Q: What does GGA-PBEsol give for MgY2Zn2Cd2 [C2/m]?
A: The formation energy is -0.32 eV per atom.